At the GGA-PBEsol level, a (11-20)-oriented trigonal Mn$_2$SnF$_6$ surface (P-31m) (thickness t = 5.5 Å) shows a calculated energy gap of 2.04 eV. According to PBEsol+DMFT, a (110)-oriented tetragonal MoNiAu$_2$ surface (P4mm) (thickness t = 3.9 Å) has a maximum PM-phase persistent d-shell moment of 0.227 μB and a highest instantaneous on-site magnetic moment of the d electrons of 1.853 μB. According to GGA-PBEsol, Ti$_2$GaN MAX phase has a density of states within about 0.4 eV of the Fermi energy of 0.428 states/eV per atom. According to PET-OMAD-S (machine-learned potential), monoclinic GaSi$_3$C$_3$N (Pm) has a formation energy per atom of -0.38 eV per atom. At the GGA-PBEsol level, a (100) film of WMoCr (about 9 Å thick (on the ordered crystal's own axes), with V for the outermost Cr) shows a density of states within about 0.2 eV of the Fermi energy of 1.017 states/eV per atom. At the HSE level, tetragonal VW$_2$Ge$_3$Si$_3$ (I4mm) shows a density of states within about 0.2 eV of the Fermi energy of 0.233 states/eV per atom. According to r²SCAN-L, a neutral Al-on-Rh antisite in RuRhAl2 (Fm-3m) (32-atom cell) (remark: doubtful) has a density of states within about 0.4 eV of the Fermi energy of 0.242 states/eV per atom. According to r²SCAN, a neutral O interstitial in CuCr2O4 (Fd-3m) (28-atom cell) has a largest displacement magnitude among host-lattice atoms of 0.725 Å. At the GGA-PBEsol level, the (110) surface of W3Cr2 (P4/mmm) (4.3 Å film) shows a surface energy of 3.34 J m⁻². According to LDA+U, a nanosheet of trigonal MgMn$_2$O$_8$ (P-3m1) (2L) has an E$_{vac}$ − E$_{CBM}$ of 6.71 eV. At the HSE level, trigonal YScCu$_2$O$_4$ (P-3m1) shows a calculated energy gap of 3.76 eV. At the HSE level, the (010) surface of MgZn2O3 (Cc) (14.5 Å film) shows an E$_{vac}$ − E$_{VBM}$ of 6.57 eV. At the AM05 level, Se substituting for P (site 2 of 5) in B6P5As (Cm) (1 in 10) (remark: doubtful: it includes the strain energy of another functional's geometry) shows a ΔE$_{sub}$ of 2.23 eV. According to EAM (force field), tetragonal Co$_2$PtPd (P4/nmm) has a K$_0$ of 203 GPa. At the r²SCAN level, the (110) surface of Y2ZrAs3 (I4/mmm) (11.3 Å film) shows a density of states within about 0.2 eV of the Fermi energy of 0.278 states/eV per atom. According to GGA-PBEsol, TiAlO3 (Pnma) has a volume per atom of 9.0 Å³ per atom. At the GGA-PBEsol level, arsenic on the sulfur site (AsS) (site 3 of 3) in a sheet of In$_2$S$_3$ (sublattice concentration 1/12) (remark: doubtful) shows a calculated largest E$_g$ near the Fermi energy of 0.574 eV. At the GGA-PBEsol level, a (11-20)-oriented rhombohedral CdInAsS surface (R3m) (thickness t = 12.7 Å) shows an E$_{vac}$ − E$_{CBM}$ of 4.34 eV. According to HSE, a (100)-oriented tetragonal CaZnGa$_3$ surface (I4mm) (thickness t = 6.2 Å) has a calculated energy gap of 0.00 eV. According to HSE, triclinic Nb$_4$Ru$_5$Ir (P-1) (remark: doubtful: it includes the strain energy of another functional's geometry) has a formation energy per atom of -0.40 eV per atom. At the r²SCAN level, Y substituting for Ca in CaLaAuCu (F-43m) (1 in 8) shows a ΔE$_{sub}$ of -0.14 eV. At the HSE level, a neutral Y-on-Ra antisite in Ra2YMoO6 (Fm-3m) (30-atom cell, from the pure elements) (remark: doubtful: it includes the strain energy of another functional's geometry) shows a formation enthalpy of 1.54 eV. At the GGA-PBEsol level, niobium on the silicon site (NbSi) in orthorhombic Cu$_2$ZnSiS$_4$ (Pmn2$_1$) (sublattice concentration 1/4) shows a calculated gap between the highest occupied and lowest unoccupied levels of 0.203 eV. At the HSE level, Cl substituting for O (next to 1 Ni) in NiBi2O6 (P42/mnm) (1 in 24) shows a total magnetization of the cell of 8.006 μB and a maximum local spin moment of 1.751 μB.